DFT results

Q: What does r²SCAN give for NbV4Sn (F-43m, no. 216)?
A: The magnetisation is 0.14 T and the spin polarisation at Fermi level is 15 %.

Task: estimate the r²SCAN result for Ba3Th2PuN6 (C2/m).
Answer: magnetisation 0.20 T

Task: estimate the r²SCAN result for CoRh4Al5 (P4/mmm).
Answer: magnetisation 0.047 T and spin polarisation at Fermi level 13 %

Q: What does r2SCAN+U+rVV10 give for Fr2NiBr5 (I4mm, no. 107)?
A: The magnetisation is 0.039 T.